Crystal	Symmetry	Theory	Shear modulus [GPa]	Young's modulus [GPa]	Poisson ratio	Density [g/cm³]	Hydrostatic bulk modulus [GPa]	Universal anisotropy index	observed
C₁₄H₉Cu₂N₅S₂	#4	r2SCAN+rVV10	9.0	23.9	0.33	2.11	20.3	3.0	-
LaRuSb₂	#129	r2SCAN+rVV10	47.7	120	0.26	8.02	82.1	0.29	-
double perovskite Y₂NiRuO₆	-	r2SCAN+U	72.4	193	0.33	6.37	187	0.28	-
Zr2AlSb3	P-4m2	r²SCAN	66.1	162	0.22	7.00	97.0	0.25	-
Au₃Zn₂	#43	r²SCAN	34.7	96.1	0.38	14.9	137	0.42	-
La2MgRh4Sb3	P-4m2	r²SCAN	32.6	89.7	0.37	8.45	118	0.87	-
La₃AuTe₂	#12	r2SCAN+rVV10	20.4	54.7	0.34	7.38	58.3	1.4	-
Sr₃Al₃Si₂	#63	r²SCAN	34.4	82.9	0.21	3.10	46.7	0.16	-
Ba₃ScP₃	#62	r2SCAN+rVV10	19.6	50.2	0.28	4.14	37.3	0.25	-
CaCuAuP	P4/nmm	r²SCAN	27.7	74.3	0.34	7.34	74.0	2.5	-
LaMgGa₃	#119	r²SCAN	38.1	96.0	0.26	5.84	66.6	0.13	-
HfTiPd₄Zn₂	#123	r²SCAN	34.7	97.4	0.40	10.6	166	4.1	-
Fe₆Ge₂B	#189	r²SCAN	85.7	222	0.30	7.97	181	0.25	-
Sr12MgZn6	Im-3	r²SCAN	10.3	25.9	0.26	3.32	17.7	0.00	-
Sr₂ZnHfSe₅	#36	r2SCAN+rVV10	27.7	69.8	0.26	5.92	47.6	0.45	-
Ca3Ga2N4	C2/m	r²SCAN	66.8	166	0.25	4.04	109	0.44	Ca3Ga2N4 (α, C2/c): density 4.211 g/cm³ (monoclinic, X-ray density)
MnCrV4O12	P1	r2SCAN+U	32.7	84.6	0.29	3.45	68.1	0.54	-
NiNF	#164	r2SCAN+rVV10	42.7	107	0.26	5.20	64.4	1.4	-
SrAs	#189	r2SCAN+rVV10	27.2	67.8	0.25	4.42	44.7	0.07	-
La2AuZn2	C2/m	r²SCAN	18.3	49.3	0.35	8.10	52.1	0.56	-
BiAs₂S₄	#1	r2SCAN+rVV10	12.0	30.8	0.28	4.69	21.8	1.8	-
Co₃Ru	#139	r²SCAN	82.1	218	0.33	9.71	210	2.7	-
Ag₂InAl	#25	r²SCAN	27.3	73.8	0.35	8.04	80.4	1.7	-
Cu₂GeSiAs₄	#82	r²SCAN	19.4	53.9	0.39	5.26	79.0	2.3	-
Ba₆Sr₂RhAu	#225	r²SCAN	9.0	22.7	0.27	4.12	16.2	0.06	-
BaS3O9	P21	r²SCAN	12.1	31.6	0.31	3.05	27.0	0.80	-
Zr₃PdN	#63	r²SCAN	75.0	195	0.30	7.64	162	0.15	-
Na₈Si₇O₁₈	#166	r²SCAN	71.7	182	0.27	3.02	131	0.13	-
MgZrPd₆	#123	r²SCAN	58.5	157	0.34	10	161	1.6	-
Pd₇Pt	#225	r²SCAN	55.9	153	0.37	13	191	1.1	-
Sc₃FeGa₃Ge₂	#189	r²SCAN	69.0	168	0.22	5.94	98.2	0.17	-
LaAu₄Ga₃	#123	r²SCAN	23.7	65.8	0.39	11.7	98.0	0.69	-